At the HSE06 level, RuCo3NiAg3 (space group P1, triclinic) shows a magnetic moment per atom of 1.1 Bohr magnetons per atom.

According to TM, AgSn5 (space group Fmmm, orthorhombic) has a N(E) within ~0.4 eV of E_F of 0.443 states/eV per atom.

At the r2SCAN level, the Mn_Fe defect in cubic BaFeO3 (1 of 7 replaced) (remark: doubtful: the cells may differ in a second way, such as a distortion that only some of them made, so their differences needn't come from the stated change) shows a N(E) within ~0.4 eV of E_F of 0.104 states/eV per atom, a spin polarisation in the vicinity of the Fermi level of 41.03 % and a maximum spin magnetic moment on a single atom of 3.237 μB.

According to r2SCAN+rVV10, a (11-20)-oriented surface of kotulskite (PdTe) (10.4 Å slab) has a N(E) within ~0.2 eV of E_F of 0.563 states/eV per atom.